Simulation summary

Compound & Symmetry & Case & Method & Remark & Result & lab value \\
\hline
SnIrTe & P21/c & (100) surface & r²SCAN & - & IP 5.06 eV & - \\
Ti5Ga4 & P63/mcm, No. 193 & - & r²SCAN & the magnetic order is undecided & net magnetic moment μ 0.27 μB per atom & - \\
Li4P2O7 & P-1 & gap: G0W0, wavelength: 150, thickness: 500 & r2SCAN with independent particles and G0W0's gap, where absorption reaches 1 per μm & 0.76 eV above the gap & photon energy at α = 1 × 10⁴ cm⁻¹ 10.37 eV & - \\
K2SnTe4 & P21/c, No. 14 & - & HSEsol & - & formation energy -0.65 eV atom⁻¹ & - \\
wurtzite boron monophosphide & - & - & r2SCAN+rVV10 & - & modulus of elasticity in shear 175 GPa; Young's modulus (Y) 391 GPa & BP (F-43m): shear modulus 136 GPa, Young's modulus 324 GPa \\
Sc3Ni3Ga & Cmcm, No. 63 & - & r²SCAN & - & average volume per atom 16.0 Å^3/atom & - \\
Sr2DyRuO6 & P21/c & - & HSE & 4f levels left out & calculated band gap E_g 2.38 eV & - \\
Bi3AlSb2O11(10-1) surface & Pc, No. 7 & - & r²SCAN & - & surface formation energy 1.05 J/m2 & - \\